Calculated properties

compound; symmetry; system; theory; volume per atom [Å^3/atom]
Hf2TiS4Se2; Cm; +1% biaxial strain in the (001) plane; HSE06+D3; 23.0